DFT results

| formula | symmetry | system | functional | result |
|---|---|---|---|---|
| CaLa2CSn | P4/mmm | neutral nitrogen interstitial defect, 30-atom cell | r2SCAN | density of states within about 0.4 eV of the Fermi level 0.326 states/eV per atom |
| YMnGe | Pnma | molybdenum incorporated on the manganese sublattice, 1 in 8 | r2SCAN | density of states within about 0.4 eV of the Fermi level 0.600 states/eV per atom; spin polarisation near the Fermi level -5.45 %; net spin moment of the cell 3.262 μB; largest spin moment on one atom 3.679 μB |
| Ta2Mo2Se5Te3 | P1 | - | TM | density of states within about 0.4 eV of the Fermi level 0.400 states/eV per atom |
| PdCu4Sb | F-43m | - | r2SCAN | density of states within about 0.4 eV of the Fermi level 0.399 states/eV per atom |